Calculations on Mg18Mo18N35 (space group P3m1) (no spin) with r²SCAN yield a crystallographic density Dx of 6.36 g/cm³, an E_coh of 5.25 eV/atom and a total density of states (TDOS) at EF of 0.183 per eV per atom.

With r²SCAN, we obtain for cubic Fe2In2O7 (space group Fd-3m, No. 227) a ΔEf of -1.60 eV/atom.